Computed values

Formula; Space group; Functional; ⟨V_Bader⟩(Ca) [Å^3]; ⟨V_Bader⟩(Ga) [Å^3]; ⟨V_Bader⟩(Si) [Å^3]
orthorhombic Ca2Ga3Si; Pmm2; r²SCAN; 14.9; 25.2; 27.8